Computed values

* amorphous InGaZnO4 of low density (5.53 g/cm³), O atom (bonded to 1 In, 2 Ga and 1 Zn; 3.97 Å from the defect) at an O vacancy holding two H (charge 0; as two H on metals; the missing O was bonded to 2 In and 1 Zn; nearest metals In at 2.0 Å, Zn at 2.1 Å, In at 2.1 Å, Zn at 3.6 Å and Zn at 3.6 Å): r²SCAN (remark: not checked against measurements; a learned potential made the glass; with the core hole its sign may differ) initial-state O 1s core-level binding energy shift relative to the O average in the defect-free film 0.04 eV, initial-state O 1s core-level binding energy shift relative to the same atom in the defect-free structure 0.10 eV